Simulation summary

- amorphous InGaZnO4 with a low mass density of 4.75 g cm⁻³, O atom (bonded to 1 In, 1 Ga and 1 Zn; 3.20 Å from the defect) at interstitial H (charge -1; as H on metal; nearest metals In at 1.9 Å, In at 1.9 Å, Ga at 3.2 Å, Ga at 3.2 Å and Zn at 3.3 Å): HSE06 on r2SCAN geometries (remark: such values missed their lab check; a learned potential made the glass; usually not the lowest form at this charge; includes a lasting rearrangement of the glass) ¹⁷O NMR quadrupolar coupling parameter C_Q 5.30 MHz
- alpha-quartz SiO2, Fe(i), charge +1, spin 3/2, about C2 symmetry, nucleus: Si with 4 O at 1.59 to 1.64 Å, 2.73 Å from the atom with the most spin: PBEsol on HSE06 geometries spin density integrated over the atom's Voronoi cell -0.001 electrons
- monoclinic HfO2, N(i)–H(i) complex, N↑ − N↓ equivalent to 1 μB at q = -1 and 0 μB at q = -2, higher-lying local minimum at q = -2: HISS (remark: one charge is never the lowest (negative U); the same atoms are lower as another defect; such values missed their lab check) vertical PL energy, conduction band electron captured by the defect at q = -1 1.33 eV, E_abs for electron photoemission to the conduction band from q = -2 (vertical) 4.84 eV